DFT results

With r2SCAN+rVV10, we obtain for CuC2NH2Br (P-1, #2) an elastic constant (C44) of 17.3 GPa, an elastic constant (C55) of 4.5 GPa, an elastic constant (C66) of 8.5 GPa, an elastic constant (C14) of 0.6 GPa, an elastic constant (C15) of 0.4 GPa and an elastic constant (C16) of -0.4 GPa. With r2SCAN+rVV10, we obtain for Tl3Mg2UTe6 (C2/m, #12) an elastic constant (C11) of 55.7 GPa, an elastic constant (C12) of 22.4 GPa, an elastic constant (C13) of 26.7 GPa, an elastic constant (C22) of 55.0 GPa, an elastic constant (C23) of 26.8 GPa and an elastic constant (C33) of 58.2 GPa. Calculations on Sc2AuSi2 (P4/mbm, #127) with r²SCAN yield an elastic constant (C11) of 191 GPa, an elastic constant (C12) of 78.5 GPa, an elastic constant (C13) of 82.7 GPa, an elastic constant (C33) of 188 GPa, an elastic constant (C44) of 91.0 GPa and an elastic constant (C66) of 71.7 GPa. Calculations on Ca3Zn2As4 (C2/m, #12) with r²SCAN yield an elastic constant (C46) of 6.6 GPa.